orthorhombic CuFe2S3 (Pnma, no. 62), P atom occupying a S lattice site (next to 2 Cu and 2 Fe), 1 of 12 replaced by DFT (r2SCAN) (remark: doubtful: the run may have ended in a false, metastable or unconverged electronic or spin state) → density of states within about 0.4 eV of the Fermi level 0.696 states/eV per atom
tetragonal YAg2Al2(110) (P4/nmm, no. 129), 8.5 Å thick film by hybrid DFT (HSE06) (remark: doubtful: it includes the strain energy of another functional's geometry) → surface energy 1.24 J/m²
orthorhombic Ta3Mo5 (Cmmm, no. 65), neutral Mo on the Ta site (site 2 of 2), Mo-rich environment, 32 atoms per supercell by vdW-DF2 (remark: doubtful: it includes the strain energy of another functional's geometry) → defect formation energy -0.15 eV
monoclinic CaAuInGa(100) (C2/m, no. 12), 5.2 Å thick film by HISS → density of states within about 0.2 eV of the Fermi level 0.432 states/eV per atom